Relaxed structures from a DFT study of CH3 adsorbed on Si-terminated IrSi(011) (axes b < a < c) precovered with 8.9 CH3 per nm²

They can include metastable forms and reference structures, such as a clean host or a free molecule. Learned potentials proposed many of the starting structures, and made any amorphous part.

A slab (C15H45Ir48Si48), relaxed in rev-vdW-DF2 with the first 48 atoms held:
156
Lattice="13.176 0 0 -5.5698 11.9409 0 0 0 22.5" pbc="T T F"
Si 6.923 2.416 6
Si -0.296 2.818 6
Si 2.237 5.401 6
Si 8.194 5.803 6
Si -2.449 8.386 6
Si 3.507 8.788 6
Si 6.04 11.371 6
Si -1.179 11.774 6
Ir 0.398 0.6 6.788
Ir 4.62 2.107 6.788
Ir 8.888 3.585 6.788
Ir -0.066 5.092 6.788
Ir 4.201 6.571 6.788
Ir 8.423 8.078 6.788
Ir -0.485 9.556 6.788
Ir 3.737 11.063 6.788
Ir 6.696 0.194 7.05
Ir 10.963 1.672 7.05
Ir 2.009 3.179 7.05
Ir 6.277 4.657 7.05
Ir -2.677 6.164 7.05
Ir 1.59 7.643 7.05
Ir 5.812 9.15 7.05
Ir -3.096 10.628 7.05
Si 2.703 0.961 7.837
Si 8.66 1.364 7.837
Si 11.193 3.947 7.837
Si 3.973 4.349 7.837
Si 6.506 6.932 7.837
Si -0.713 7.334 7.837
Si 1.82 9.917 7.837
Si 7.777 10.319 7.837
Si 12.434 0.724 8.916
Si 5.215 1.126 8.916
Si 7.747 3.709 8.916
Si 0.528 4.111 8.916
Si 3.061 6.694 8.916
Si 9.018 7.096 8.916
Si -1.625 9.68 8.916
Si 4.331 10.082 8.916
Ir 10.131 0.415 9.704
Ir 1.222 1.894 9.704
Ir 5.444 3.401 9.704
Ir 9.712 4.879 9.704
Ir 0.758 6.386 9.704
Ir 5.025 7.864 9.704
Ir -3.929 9.371 9.704
Ir 0.339 10.849 9.704
Ir 7.502 1.479 9.922
Ir 11.795 2.952 9.927
Ir 2.813 4.472 9.931
Ir 7.115 5.933 9.857
Ir -1.868 7.456 9.929
Ir 2.419 8.921 9.933
Ir 6.622 10.437 9.938
Ir -2.265 11.911 9.932
Si 4.832 5.62 10.646
Si 3.487 2.275 10.681
Si 9.518 2.633 10.667
Si -1.196 5.258 10.679
Si 7.301 8.226 10.683
Si 0.143 8.603 10.68
Si 2.612 11.226 10.683
Si -4.543 11.589 10.674
Si 0.104 2.035 11.866
Si 6.026 2.422 11.86
Si 8.583 5.008 11.869
Si 1.326 5.423 11.867
Si 3.906 7.991 11.861
Si -3.331 8.423 11.857
Si -0.776 10.983 11.864
Si 5.164 11.39 11.868
Ir 6.275 4.727 12.388
Ir 6.691 0.241 12.647
Ir 11.008 1.704 12.623
Ir 8.32 2.716 12.621
Ir 2.005 3.239 12.649
Ir 3.666 5.706 12.63
Ir -2.69 6.225 12.619
Ir 1.648 7.655 12.649
Ir 5.802 9.177 12.647
Ir -3.035 10.653 12.636
Ir 4.056 1.283 12.666
Ir -0.653 4.258 12.666
Ir 7.879 7.25 12.674
Ir -0.997 8.688 12.662
Ir 3.182 10.23 12.665
Ir 7.487 11.676 12.655
Si 9.036 0.539 13.604
Si 1.779 0.943 13.623
Si 4.402 3.548 13.563
Si 10.201 3.931 13.584
Si -0.36 6.486 13.622
Si 5.651 6.804 13.59
Si 8.142 9.493 13.616
Si 0.913 9.888 13.623
C 6.235 0.895 14.64
C 11.753 1.571 14.635
C 9.898 6.788 14.609
C 2.465 7.408 14.625
C 5.222 9.685 14.647
C -2.235 10.437 14.614
H -0.521 2.178 14.72
C 1.587 3.832 14.667
H -1.365 11.087 14.727
H 5.148 0.874 14.841
H 6.569 1.932 14.763
H 1.774 4.901 14.772
H 2.808 6.377 14.821
H 8.812 6.639 14.789
H -3.053 7.843 14.777
H 3.332 8.058 14.762
H -1.903 9.403 14.829
H 4.124 9.801 14.75
H 12.027 0.536 14.904
H 0.535 3.663 14.944
H 5.655 10.652 14.916
H 6.716 0.282 15.398
H 11.035 1.925 15.376
H 2.21 3.3 15.385
C 9.75 3.935 15.439
H -2.764 6.2 15.367
H 1.729 7.647 15.391
H 5.52 8.942 15.39
H -2.959 10.703 15.38
C 9.081 0.353 15.51
C 1.674 0.918 15.534
C 4.6 3.515 15.462
C -0.372 6.316 15.531
C 5.712 6.582 15.484
C 8.129 9.402 15.525
C 0.784 9.816 15.535
H 8.899 4.615 15.584
H 6.159 5.592 15.644
H 9.412 2.935 15.726
H 5.665 3.558 15.726
H -0.943 5.416 15.795
H 7.557 8.525 15.837
H 0.251 8.901 15.819
H 2.922 11.416 15.796
H 10.096 0.2 15.889
H 1.061 1.732 15.932
H 4.18 2.598 15.896
H 4.102 4.38 15.921
H -4.351 11.921 15.87
H 2.676 0.994 15.985
H 8.649 1.222 16.024
H 0.628 6.195 15.959
H 4.721 6.598 15.958
H -0.854 7.178 16.016
H 6.346 7.308 16.005
H -4.051 9.301 15.966
H 1.776 9.786 16.008
H 7.644 10.288 15.961
H 0.226 10.655 15.962
H 10.557 4.234 16.124

A slab (C15H45Ir48Si48), relaxed in rev-vdW-DF2 with the first 48 atoms held:
156
Lattice="13.176 0 0 -5.5698 11.9409 0 0 0 22.5" pbc="T T F"
Si 6.923 2.416 6
Si -0.296 2.818 6
Si 2.237 5.401 6
Si 8.194 5.803 6
Si -2.449 8.386 6
Si 3.507 8.788 6
Si 6.04 11.371 6
Si -1.179 11.774 6
Ir 0.398 0.6 6.788
Ir 4.62 2.107 6.788
Ir 8.888 3.585 6.788
Ir -0.066 5.092 6.788
Ir 4.201 6.571 6.788
Ir 8.423 8.078 6.788
Ir -0.485 9.556 6.788
Ir 3.737 11.063 6.788
Ir 6.696 0.194 7.05
Ir 10.963 1.672 7.05
Ir 2.009 3.179 7.05
Ir 6.277 4.657 7.05
Ir -2.677 6.164 7.05
Ir 1.59 7.643 7.05
Ir 5.812 9.15 7.05
Ir -3.096 10.628 7.05
Si 2.703 0.961 7.837
Si 8.66 1.364 7.837
Si 11.193 3.947 7.837
Si 3.973 4.349 7.837
Si 6.506 6.932 7.837
Si -0.713 7.334 7.837
Si 1.82 9.917 7.837
Si 7.777 10.319 7.837
Si 12.434 0.724 8.916
Si 5.215 1.126 8.916
Si 7.747 3.709 8.916
Si 0.528 4.111 8.916
Si 3.061 6.694 8.916
Si 9.018 7.096 8.916
Si -1.625 9.68 8.916
Si 4.331 10.082 8.916
Ir 10.131 0.415 9.704
Ir 1.222 1.894 9.704
Ir 5.444 3.401 9.704
Ir 9.712 4.879 9.704
Ir 0.758 6.386 9.704
Ir 5.025 7.864 9.704
Ir -3.929 9.371 9.704
Ir 0.339 10.849 9.704
Ir 7.505 1.481 9.938
Ir 11.795 2.955 9.932
Ir 2.816 4.464 9.922
Ir 7.108 5.937 9.927
Ir -1.873 7.457 9.931
Ir 2.428 8.918 9.857
Ir 6.622 10.441 9.929
Ir -2.268 11.906 9.932
Si 0.146 8.605 10.646
Si 3.495 2.271 10.683
Si 9.516 2.633 10.674
Si -1.199 5.261 10.681
Si 4.832 5.619 10.667
Si 7.294 8.244 10.679
Si 2.614 11.211 10.684
Si -4.543 11.588 10.68
Si 0.108 2.028 11.864
Si 6.048 2.434 11.868
Si 8.594 5.02 11.866
Si 1.34 5.408 11.86
Si 3.896 7.993 11.869
Si -3.361 8.408 11.867
Si -0.78 10.976 11.861
Si 5.158 11.408 11.856
Ir 1.588 7.712 12.389
Ir 6.686 0.222 12.647
Ir 11.024 1.698 12.636
Ir 2.004 3.227 12.647
Ir 6.322 4.689 12.623
Ir 3.633 5.701 12.621
Ir -2.682 6.224 12.649
Ir -1.021 8.691 12.63
Ir 5.799 9.21 12.619
Ir -3.039 10.64 12.649
Ir 4.065 1.274 12.665
Ir 8.371 2.721 12.655
Ir -0.63 4.269 12.666
Ir 7.836 7.243 12.666
Ir 3.192 10.236 12.674
Ir 7.493 11.673 12.662
Si 9.025 0.538 13.616
Si 1.796 0.933 13.623
Si 4.349 3.524 13.604
Si 10.27 3.929 13.623
Si -0.285 6.534 13.563
Si 5.515 6.916 13.584
Si 8.129 9.471 13.622
Si 0.965 9.79 13.59
C 6.104 0.726 14.648
C 11.826 1.479 14.613
C 1.547 3.88 14.64
C 7.067 4.552 14.635
C 5.208 9.772 14.608
C -2.221 10.39 14.624
H -0.48 2.128 14.726
H 7.971 5.156 14.72
C -3.104 6.817 14.666
H 12.156 0.445 14.828
H 5.006 0.843 14.751
H 0.459 3.859 14.84
H 1.881 4.917 14.764
H -2.919 7.886 14.771
H -1.876 9.359 14.818
H 4.122 9.622 14.787
H 5.432 10.827 14.778
H -1.355 11.041 14.763
H 6.539 1.693 14.919
H 7.338 3.517 14.903
H 9.019 6.646 14.942
H 11.103 1.746 15.38
H 2.026 3.266 15.398
H 6.35 4.907 15.376
H -2.481 6.286 15.385
C 5.065 6.918 15.439
H 5.721 9.184 15.367
H -2.958 10.626 15.391
H 0.831 11.923 15.389
C 9.012 0.449 15.525
C 1.669 0.858 15.535
C 4.393 3.338 15.51
C 10.165 3.903 15.534
C -0.091 6.5 15.463
C 8.114 9.303 15.531
C 1.028 9.567 15.484
H 4.213 7.597 15.585
H 1.463 8.571 15.642
H 4.728 5.917 15.725
H 0.973 6.539 15.73
H 3.803 2.46 15.796
H 7.543 8.403 15.794
H 2.869 11.514 15.839
H -4.434 11.884 15.818
H 9.709 2.965 15.87
H 5.407 3.184 15.89
H 9.554 4.717 15.934
H -0.516 5.584 15.895
H -0.588 7.366 15.92
H 10.008 0.347 15.966
H 2.662 0.827 16.007
H 8.528 1.335 15.961
H 1.113 1.697 15.964
H 11.167 3.976 15.985
H 3.961 4.208 16.023
H -4.063 9.182 15.96
H 0.039 9.595 15.961
H 7.631 10.165 16.014
H 1.674 10.284 16.001
H 5.872 7.217 16.124

A slab (C15H45Ir48Si48), relaxed in rev-vdW-DF2 with the first 48 atoms held:
156
Lattice="13.176 0 0 -5.5698 11.9409 0 0 0 22.5" pbc="T T F"
Si 6.923 2.416 6
Si -0.296 2.818 6
Si 2.237 5.401 6
Si 8.194 5.803 6
Si -2.449 8.386 6
Si 3.507 8.788 6
Si 6.04 11.371 6
Si -1.179 11.774 6
Ir 0.398 0.6 6.788
Ir 4.62 2.107 6.788
Ir 8.888 3.585 6.788
Ir -0.066 5.092 6.788
Ir 4.201 6.571 6.788
Ir 8.423 8.078 6.788
Ir -0.485 9.556 6.788
Ir 3.737 11.063 6.788
Ir 6.696 0.194 7.05
Ir 10.963 1.672 7.05
Ir 2.009 3.179 7.05
Ir 6.277 4.657 7.05
Ir -2.677 6.164 7.05
Ir 1.59 7.643 7.05
Ir 5.812 9.15 7.05
Ir -3.096 10.628 7.05
Si 2.703 0.961 7.837
Si 8.66 1.364 7.837
Si 11.193 3.947 7.837
Si 3.973 4.349 7.837
Si 6.506 6.932 7.837
Si -0.713 7.334 7.837
Si 1.82 9.917 7.837
Si 7.777 10.319 7.837
Si 12.434 0.724 8.916
Si 5.215 1.126 8.916
Si 7.747 3.709 8.916
Si 0.528 4.111 8.916
Si 3.061 6.694 8.916
Si 9.018 7.096 8.916
Si -1.625 9.68 8.916
Si 4.331 10.082 8.916
Ir 10.131 0.415 9.704
Ir 1.222 1.894 9.704
Ir 5.444 3.401 9.704
Ir 9.712 4.879 9.704
Ir 0.758 6.386 9.704
Ir 5.025 7.864 9.704
Ir -3.929 9.371 9.704
Ir 0.339 10.849 9.704
Ir 7.504 1.486 9.933
Ir 11.787 2.946 9.922
Ir 2.811 4.478 9.857
Ir 7.101 5.935 9.938
Ir -1.869 7.459 9.927
Ir 2.419 8.923 9.929
Ir 6.623 10.446 9.933
Ir -2.265 11.903 9.931
Si 3.492 2.278 10.646
Si 9.512 2.635 10.683
Si -1.195 5.261 10.668
Si 4.811 5.616 10.684
Si 7.295 8.245 10.675
Si 0.143 8.602 10.679
Si 2.608 11.23 10.681
Si -4.54 11.585 10.682
Si 0.09 2.009 11.86
Si 6.033 2.442 11.861
Si 8.581 5.018 11.868
Si 1.353 5.418 11.869
Si 3.914 8.006 11.856
Si -3.327 8.419 11.866
Si -0.773 10.958 11.867
Si 5.154 11.404 11.864
Ir 2.074 3.208 12.389
Ir 6.683 0.253 12.65
Ir 4.064 1.257 12.63
Ir 11.008 1.689 12.648
Ir -0.613 4.211 12.622
Ir 6.306 4.662 12.648
Ir -2.667 6.219 12.623
Ir 1.651 7.658 12.619
Ir 5.81 9.217 12.637
Ir -3.04 10.651 12.649
Ir 8.368 2.731 12.666
Ir 3.682 5.728 12.674
Ir 7.86 7.244 12.656
Ir -0.993 8.672 12.666
Ir 3.167 10.234 12.663
Ir 7.497 11.683 12.666
Si 9.019 0.53 13.624
Si 1.797 1.012 13.562
Si 4.22 3.521 13.59
Si 10.287 3.94 13.605
Si -0.307 6.43 13.584
Si 5.603 6.916 13.617
Si 8.152 9.476 13.623
Si 0.902 9.88 13.622
C 6.116 0.89 14.626
C 11.794 1.554 14.64
C 7.01 4.353 14.65
C -3.101 6.838 14.636
C 2.41 7.364 14.608
C 5.278 9.85 14.615
H -2.93 7.912 14.721
C -2.325 10.523 14.666
H 5.503 10.913 14.728
H 12.235 0.561 14.842
H 5.036 0.766 14.822
H 6.339 1.95 14.763
H -0.583 2.296 14.763
H 7.583 3.409 14.752
H 2.735 6.317 14.789
H 3.27 8.015 14.776
H 4.2 9.716 14.83
H -1.436 11.145 14.771
H 7.699 5.158 14.92
H 9.021 6.651 14.904
H -2.032 9.498 14.944
H 6.643 0.323 15.392
H 11.035 1.731 15.398
H 6.211 4.305 15.392
C -0.112 6.023 15.439
H -2.477 6.336 15.376
H 1.66 7.581 15.367
H 5.824 9.305 15.381
H -3.071 10.863 15.385
C 9.009 0.383 15.536
C 1.683 1.177 15.462
C 3.992 3.483 15.484
C 10.098 3.903 15.51
C 5.526 6.867 15.526
C 8.175 9.37 15.534
C 0.754 9.797 15.531
H 2.906 3.46 15.643
H 0.864 5.538 15.583
H 1.27 2.159 15.726
H -0.877 5.295 15.727
H 9.553 2.997 15.797
H 4.985 5.97 15.839
H 0.18 8.899 15.795
H 2.835 11.455 15.82
H 1.031 0.407 15.896
H 2.678 1.092 15.92
H 9.528 4.757 15.888
H 7.517 8.563 15.871
H -4.004 9.157 15.931
H 10.005 0.232 15.962
H 8.563 1.27 16.009
H 4.433 2.596 15.96
H 11.068 3.882 16.025
H 4.373 4.369 16.004
H 6.534 6.815 15.963
H 5.001 7.721 15.964
H 1.738 9.727 16.016
H 7.823 10.311 15.986
H 0.22 10.652 15.958
H -0.181 6.881 16.124

A slab (C15H45Ir48Si48), relaxed in rev-vdW-DF2 with the first 48 atoms held:
156
Lattice="13.176 0 0 -5.5698 11.9409 0 0 0 22.5" pbc="T T F"
Si 6.923 2.416 6
Si -0.296 2.818 6
Si 2.237 5.401 6
Si 8.194 5.803 6
Si -2.449 8.386 6
Si 3.507 8.788 6
Si 6.04 11.371 6
Si -1.179 11.774 6
Ir 0.398 0.6 6.788
Ir 4.62 2.107 6.788
Ir 8.888 3.585 6.788
Ir -0.066 5.092 6.788
Ir 4.201 6.571 6.788
Ir 8.423 8.078 6.788
Ir -0.485 9.556 6.788
Ir 3.737 11.063 6.788
Ir 6.696 0.194 7.05
Ir 10.963 1.672 7.05
Ir 2.009 3.179 7.05
Ir 6.277 4.657 7.05
Ir -2.677 6.164 7.05
Ir 1.59 7.643 7.05
Ir 5.812 9.15 7.05
Ir -3.096 10.628 7.05
Si 2.703 0.961 7.837
Si 8.66 1.364 7.837
Si 11.193 3.947 7.837
Si 3.973 4.349 7.837
Si 6.506 6.932 7.837
Si -0.713 7.334 7.837
Si 1.82 9.917 7.837
Si 7.777 10.319 7.837
Si 12.434 0.724 8.916
Si 5.215 1.126 8.916
Si 7.747 3.709 8.916
Si 0.528 4.111 8.916
Si 3.061 6.694 8.916
Si 9.018 7.096 8.916
Si -1.625 9.68 8.916
Si 4.331 10.082 8.916
Ir 10.131 0.415 9.704
Ir 1.222 1.894 9.704
Ir 5.444 3.401 9.704
Ir 9.712 4.879 9.704
Ir 0.758 6.386 9.704
Ir 5.025 7.864 9.704
Ir -3.929 9.371 9.704
Ir 0.339 10.849 9.704
Ir 7.502 1.473 9.93
Ir -1.377 2.954 9.925
Ir 7.119 5.932 9.857
Ir -1.871 7.454 9.924
Ir 2.423 8.913 9.855
Ir 6.621 10.438 9.938
Ir -2.269 11.911 9.937
Ir 2.842 4.502 10.026
Si 0.132 8.614 10.642
Si 3.479 2.274 10.706
Si 9.519 2.629 10.666
Si -1.196 5.253 10.684
Si 4.852 5.649 10.666
Si 7.296 8.234 10.659
Si 2.617 11.205 10.686
Si -4.546 11.591 10.682
Si 3.872 7.961 11.85
Si 0.136 2.042 11.889
Si 6.01 2.402 11.878
Si 8.566 4.986 11.865
Si 1.311 5.378 11.893
Si -3.345 8.429 11.852
Si -0.799 10.986 11.863
Si 5.167 11.372 11.865
Ir 6.246 4.725 12.374
Ir 1.53 7.713 12.37
Ir 11.011 1.693 12.61
Ir 8.303 2.697 12.616
Ir -2.697 6.21 12.605
Ir 7.889 7.239 12.623
Ir -1.041 8.695 12.631
Ir 5.785 9.131 12.643
Ir 6.684 0.196 12.651
Ir 4.051 1.278 12.687
Ir -0.661 4.251 12.68
Ir 3.573 5.719 12.727
Ir 3.198 10.211 12.672
Ir -3.049 10.656 12.666
Ir 7.478 11.667 12.658
Ir 2 3.231 12.781
Si 9.028 0.532 13.597
Si 4.391 3.552 13.616
Si 10.189 3.907 13.581
Si -0.38 6.512 13.573
Si 5.71 6.77 13.593
Si 8.117 9.472 13.612
Si 0.951 9.795 13.591
Si 1.769 0.922 13.67
C 11.767 1.523 14.615
C 9.936 6.755 14.611
C 5.146 9.614 14.639
C -2.224 10.367 14.631
C 6.152 0.714 14.66
H -0.476 2.081 14.689
C 3.219 6.578 14.683
H 5.054 0.803 14.777
C 1.542 3.784 14.796
H 8.869 6.559 14.808
H 2.138 6.713 14.754
H -3.059 7.819 14.77
H -1.925 9.319 14.82
H 4.039 9.604 14.757
H -1.332 10.984 14.765
H 11.984 0.477 14.894
H 6.575 1.696 14.896
H 1.662 4.859 14.901
H 3.655 7.567 14.864
H 5.484 10.622 14.896
H 0.505 3.54 15.071
H 11.076 1.924 15.357
C 9.794 3.915 15.447
H -2.675 6.191 15.354
H 5.531 8.918 15.386
H -2.943 10.633 15.404
H 0.915 11.929 15.403
C 9.049 0.384 15.502
H 2.206 3.291 15.509
C 4.674 3.396 15.502
H 3.549 5.885 15.463
C -0.304 6.479 15.488
C 6.037 6.519 15.461
C 8.073 9.389 15.52
C 0.997 9.547 15.484
C 1.678 0.857 15.58
H 8.946 4.591 15.626
H 7.112 6.654 15.638
H 1.415 8.545 15.648
H 5.747 3.412 15.732
H 5.811 5.474 15.692
H 9.477 2.915 15.755
H 7.447 8.552 15.84
H 2.971 11.399 15.788
H 10.057 0.337 15.922
H 4.262 2.449 15.876
H -0.745 5.541 15.854
H 0.715 6.533 15.888
H -0.868 7.323 15.908
H -0.002 9.581 15.941
H 7.628 10.306 15.933
H -4.327 11.848 15.907
H 2.684 0.94 16.02
H 8.513 1.216 15.978
H 1.061 1.656 16
H -4.117 9.247 15.974
H 1.638 10.254 16.023
H 4.189 4.208 16.059
H 10.631 4.226 16.091
H 5.484 7.151 16.169

A slab (C14H42Ir48Si48), relaxed in rev-vdW-DF2 with the first 48 atoms held:
152
Lattice="13.176 0 0 -5.5698 11.9409 0 0 0 22.5" pbc="T T F"
Si 6.923 2.416 6
Si -0.296 2.818 6
Si 2.237 5.401 6
Si 8.194 5.803 6
Si -2.449 8.386 6
Si 3.507 8.788 6
Si 6.04 11.371 6
Si -1.179 11.774 6
Ir 0.398 0.6 6.788
Ir 4.62 2.107 6.788
Ir 8.888 3.585 6.788
Ir -0.066 5.092 6.788
Ir 4.201 6.571 6.788
Ir 8.423 8.078 6.788
Ir -0.485 9.556 6.788
Ir 3.737 11.063 6.788
Ir 6.696 0.194 7.05
Ir 10.963 1.672 7.05
Ir 2.009 3.179 7.05
Ir 6.277 4.657 7.05
Ir -2.677 6.164 7.05
Ir 1.59 7.643 7.05
Ir 5.812 9.15 7.05
Ir -3.096 10.628 7.05
Si 2.703 0.961 7.837
Si 8.66 1.364 7.837
Si 11.193 3.947 7.837
Si 3.973 4.349 7.837
Si 6.506 6.932 7.837
Si -0.713 7.334 7.837
Si 1.82 9.917 7.837
Si 7.777 10.319 7.837
Si 12.434 0.724 8.916
Si 5.215 1.126 8.916
Si 7.747 3.709 8.916
Si 0.528 4.111 8.916
Si 3.061 6.694 8.916
Si 9.018 7.096 8.916
Si -1.625 9.68 8.916
Si 4.331 10.082 8.916
Ir 10.131 0.415 9.704
Ir 1.222 1.894 9.704
Ir 5.444 3.401 9.704
Ir 9.712 4.879 9.704
Ir 0.758 6.386 9.704
Ir 5.025 7.864 9.704
Ir -3.929 9.371 9.704
Ir 0.339 10.849 9.704
Ir 7.508 1.483 9.938
Ir 11.794 2.956 9.937
Ir 2.819 4.462 9.933
Ir 7.112 5.944 9.931
Ir -1.872 7.453 9.926
Ir 2.43 8.92 9.859
Ir 6.619 10.444 9.931
Ir -2.258 11.904 9.861
Si 3.504 2.254 10.69
Si 9.516 2.635 10.684
Si -1.195 5.26 10.694
Si 4.833 5.62 10.673
Si 7.293 8.247 10.688
Si 0.144 8.61 10.65
Si 2.614 11.212 10.69
Si -4.537 11.591 10.655
Si 0.107 2.031 11.866
Si 6.058 2.453 11.87
Si 8.61 5.034 11.877
Si 1.356 5.407 11.871
Si 3.903 8.007 11.882
Si -3.355 8.399 11.875
Si -0.776 10.982 11.889
Si 5.138 11.413 11.87
Ir 1.583 7.73 12.393
Ir -3.095 10.707 12.409
Ir 6.696 0.238 12.633
Ir 6.333 4.705 12.634
Ir 3.639 5.711 12.633
Ir -1.053 8.719 12.627
Ir 5.812 9.218 12.641
Ir 7.471 11.683 12.637
Ir 4.092 1.284 12.679
Ir 11.028 1.706 12.662
Ir 8.381 2.736 12.67
Ir 2.007 3.202 12.662
Ir -0.611 4.275 12.681
Ir -2.659 6.232 12.674
Ir 7.854 7.257 12.68
Ir 3.182 10.233 12.685
Si 9.017 0.539 13.632
Si 1.852 0.847 13.599
Si 4.349 3.54 13.615
Si 10.285 3.939 13.641
Si -0.269 6.556 13.565
Si 5.524 6.925 13.601
Si 8.187 9.517 13.575
Si 0.924 9.811 13.596
C 6.041 0.695 14.632
C 11.865 1.461 14.629
C 7.111 4.567 14.633
H -0.391 2.041 14.73
C 1.455 3.745 14.661
H 8.022 5.164 14.704
C -3.004 6.878 14.694
C 5.305 9.768 14.655
H 4.954 0.513 14.78
H 0.356 3.841 14.775
H -2.712 7.933 14.786
H 5.475 10.837 14.798
H 12.115 0.409 14.857
H 6.245 1.746 14.854
H 7.369 3.527 14.905
H 1.88 4.727 14.894
H 4.242 9.564 14.881
H 9.107 6.803 14.963
H 6.546 0.085 15.38
H 11.168 1.796 15.395
H 1.78 3.021 15.411
H 6.409 4.938 15.38
H -2.431 6.293 15.413
H 5.902 9.221 15.387
C 9.01 0.44 15.54
C 1.915 0.612 15.492
C 4.366 3.401 15.521
C -0.026 6.487 15.456
C 5.133 6.928 15.468
C 8.358 9.469 15.474
C 0.84 9.671 15.49
C 10.177 3.914 15.553
H 4.292 7.611 15.649
H 1.048 6.537 15.686
H 1.133 8.646 15.737
H -3.151 11.589 15.651
H 3.903 2.452 15.809
H 4.808 5.93 15.777
H -3.76 9.517 15.761
H 0.917 0.56 15.948
H 9.706 2.982 15.887
H 5.373 3.406 15.948
H 9.576 4.739 15.948
H -0.424 5.557 15.883
H -0.524 7.334 15.944
H 7.936 8.539 15.882
H -0.182 9.844 15.864
H 7.841 10.322 15.935
H 2.965 11.445 15.853
H 10.012 0.446 15.979
H 8.437 1.275 15.971
H 2.49 1.375 16.029
H 11.179 3.976 16.006
H 3.788 4.211 15.986
H 1.521 10.341 16.026
H 5.975 7.235 16.108
